First-principles data

r2SCAN+rVV10 run on Ag3IrBr8 (R-3m) finished: unscreened plasma energy of free electrons = 1.86 eV, least unscreened plasma energy over polarisations = 1.71 eV, lowest plasmon = 17.85 eV, sunlight absorbed by an opaque piece = 82 %, daylight through a 10 nm film = 85 %, width of hyperbolic range = 0.00 eV
DFT (r2SCAN) run on Ta4VMo3 (Pmmm) finished: shear modulus = 76.3 GPa, Young's modulus = 204 GPa, Poisson ratio = 0.34, density = 13.3 g/cm³, hydrostatic bulk modulus = 212 GPa, universal anisotropy index = 0.31
r2SCAN shifted to the HSE06 gap run on KCu2P (I41/amd) finished: refractive index at long wavelengths = 2.95, electronic permittivity = 8.71, refractive index at 589 nm = 4.29, birefringence at long wavelengths = 0.267, birefringence at 589 nm = 0.268, onset of direct absorption at 1 per μm = 1.42 eV
r2SCAN+rVV10 run on LiPu2Cl8 (C2/m) finished: volume = 24.2 Å³ per atom
r2SCAN shifted to the HSE06 gap run on NH4Cu(HSeO3)2Cl (Pnma) finished: refractive index at long wavelengths = 1.73, electronic permittivity = 2.98, refractive index at 589 nm = 1.75, birefringence at long wavelengths = 0.076, birefringence at 589 nm = 0.090, Abbe number = 37
DFT (r2SCAN) run on Ba4GeSb (C2/c) finished: electrons per atom (filled shells, Ba 5p) = 6.0, band centre from the Fermi level (filled shells, Ba 5p) = -14.61 eV, electrons per atom (filled shells, Ge 4s) = 1.8, band centre from the Fermi level (filled shells, Ge 4s) = -7.54 eV, electrons per atom (filled shells, Ge 4p) = 4.2, band centre from the Fermi level (filled shells, Ge 4p) = -1.32 eV
DFT (r2SCAN) run on FeCo6 (R-3) finished: mean Bader charge (Fe) = 0.20 e, mean Bader charge (Co) = -0.03 e
r2SCAN+U+rVV10 run on C4H8K2N4NiO10 (P21/c) finished: quadrupole coupling size (Ni) = 88.7 MHz, highest NQR line (Ni) = 44.4 MHz
r2SCAN + SOC run on Rh2ZrIn (Fm-3m) finished: orbital moments (spins along a, Rh) = 0.007 μB
DFT (r2SCAN) run on La2ScPd4Ga3 (P-4m2) finished: nearest neighbours (Pd–Ga) = 2.53 Å, nearest neighbours (Sc–Pd) = 2.69 Å, nearest neighbours (La–Ga) = 3.28 Å
r2SCAN+rVV10 run on C7H12Ag3N3O6S (P-1) finished: elastic constant (C11) = 62.7 GPa, elastic constant (C12) = 24.1 GPa, elastic constant (C13) = 38.8 GPa, elastic constant (C22) = 62.6 GPa, elastic constant (C23) = 25.7 GPa, elastic constant (C33) = 39.1 GPa
DFT (r2SCAN) run on MgNi2Sn4 (R-3m) finished: shear modulus = 42.2 GPa, Young's modulus = 107 GPa, Poisson ratio = 0.27, density = 7.13 g/cm³, hydrostatic bulk modulus = 76.0 GPa, universal anisotropy index = 0.18